Simulation summary

According to PBE0, Ni-site Fe (Fe(Ni)) in double perovskite RuNiLa2O6 (on 1 of 4 sublattice sites) has a net spin moment of the cell of 18 μB and a largest spin moment on one atom of 4.081 μB.
According to MS0, a neutral H interstitial defect (H(i)) in RbO4Br (Pnma) (supercell size: 48 atoms) has a net spin moment of the cell of 1 μB and a largest spin moment on one atom of 0.563 μB.
According to r²SCAN+D3(BJ), a neutral N-on-Al antisite (N(Al)) (site 1 of 4) in ordered Ga0.2Al0.8N (Cm) (supercell size: 50 atoms) has a net spin moment of the cell of 2 μB and a largest spin moment on one atom of 0.676 μB.
According to TPSS, a neutral S monovacancy (V(S)) in Na2SO3 (P-3) (supercell size: 36 atoms) has a net spin moment of the cell of 4 μB and a largest spin moment on one atom of 1.025 μB.